Computed values

| Compound | Space group | System | Functional | Calculated widest gap near the Fermi level [eV] | Calculated gap between filled and empty levels [eV] | Net spin moment of the cell [μB] | Largest spin moment on one atom [μB] |
|---|---|---|---|---|---|---|---|
| tetragonal H4 Pd1 Rb2 | P4_2/mnm | substitutional Au on the Pd site, on 1 of 8 sublattice sites | HSE06 hybrid DFT | 3.527 | 0.553 | 1 | 0.025 |